Simulation summary

When wurtzite AlP (P63mc) (-2.25% (0001) biaxial strain, out-of-plane dimension fixed) is calculated with DFT-LDA, the lowest optical phonon at the zone centre (negative if imaginary) is 91.69 cm⁻¹, the mean electronic relative permittivity is 8.423, the long-wavelength refractive index (mean over directions) is 2.902 and the birefringence (extraordinary less ordinary index) is 0.081. In experiments on unstrained AlP (F-43m), the refractive index is 2.97 (at the band-gap photon energy). In experiments on unstrained AlP (cubic, F-43m), the electronic permittivity is 7.4.